First-principles data

When Mn in an interstitial position in ordered Hf$_{0.5}$Zr$_{0.5}$O$_{2}$ (space group Cmmm) is calculated with r2SCAN with HSE06 band edges (remark: a lower state may be missing; such peaks were too low in GaN), the emission maximum assuming radiative hole capture by a center of charge +2 is 1.68 eV. When a Co substitutional on Zr in tetragonal O$_{2}$Zr is calculated with r2SCAN with HSE06 band edges (remark: such peaks were too low in GaN; this method missed its lab check on levels), the PL peak position for radiative electron capture by the -1 charge state is 2.24 eV. We ran r2SCAN with HSE06 band edges + a polaron self-interaction correction on Er on Al's site in rhombohedral LaAlO3 (space group R-3c) (remark: such peaks were too low in GaN) and found that its PL peak position for radiative electron capture by the +1 charge state is 3.57 eV. When interstitial C in galena (PbS) (space group Fm-3m) is calculated with r2SCAN+rVV10 with HSE06 band edges (remark: a lower state may be missing; such peaks were too low in GaN; this method missed its lab check on levels), the PL peak position for radiative electron capture by the +1 charge state is 0.37 eV. When a Bi substitutional on Mo in 2H-MoS$_{2}$ (space group P6$_{3}$/mmc) is calculated with HSE06 (remark: this method missed its lab check on levels), the PL peak position for radiative electron capture by the 0 charge state is 0.87 eV. When Rh on Ge's site in cristobalite-like GeSe2 (space group I-42d) is calculated with r2SCAN+rVV10 with HSE06 band edges (remark: such peaks were too low in GaN), the PL peak position for radiative electron capture by the 0 charge state is 0.99 eV. When interstitial Co in cubic Sc2O3 (space group Ia-3) is calculated with r2SCAN with HSE06 band edges (remark: a lower state may be missing; such peaks were too low in GaN), the PL peak position for radiative electron capture by the +2 charge state is 2.47 eV. We ran r2SCAN+rVV10 with HSE06 band edges on Mg in an interstitial position in ordered Ga$_{0.5}$Al$_{0.5}$Sb (space group P-4m2) (ordered alloy) (remark: a lower state may be missing; such peaks were too low in GaN) and found that its emission maximum assuming radiative hole capture by a center of charge +1 is 0.78 eV. When a Be substitutional on Mo in 2H-MoSe$_{2}$ (space group P6$_{3}$/mmc) is calculated with r2SCAN+rVV10 with HSE06 band edges (remark: such peaks were too low in GaN), the emission maximum assuming radiative hole capture by a center of charge -2 is 0.96 eV. We ran r2SCAN with HSE06 band edges on Ag on B's site in zinc-blende BP (space group F-43m) (remark: such peaks were too low in GaN) and found that its emission maximum assuming radiative hole capture by a center of charge -1 is 1.14 eV. When a Pd substitutional on Mo in hexagonal MoTe$_{2}$ is calculated with r2SCAN+rVV10 with HSE06 band edges (remark: such peaks were too low in GaN), the PL peak position for radiative electron capture by the +1 charge state is 0.53 eV. We ran r2SCAN+rVV10 with HSE06 band edges on a Ga substitutional on Ge in ordered GeSe$_{0.25}$S$_{0.75}$ (space group P-1) (ordered compound, not a random alloy, Wyckoff site 2i, 3 × S at d$_{avg}$ = 2.44 Å) (remark: such peaks were too low in GaN; this method missed its lab check on levels) and found that its PL peak position for radiative electron capture by the 0 charge state is 0.78 eV. When Ru in an interstitial position in ordered Mg$_{0.125}$Zn$_{0.875}$Se (space group F-43m) (ordered alloy) is calculated with r2SCAN with HSE06 band edges (remark: a lower state may be missing; such peaks were too low in GaN), the PL peak position for radiative electron capture by the +2 charge state is 1.09 eV. We ran r2SCAN with HSE06 band edges on an Au substitutional on Ga in ordered Ga$_{0.875}$Al$_{0.125}$As (space group F-43m) (atomically ordered alloy, substitution at the 4a Wyckoff site, 4 neighbouring As atoms, average site–As distance 2.46 Å) (remark: such peaks were too low in GaN) and found that its emission maximum assuming radiative hole capture by a center of charge -2 is 0.85 eV.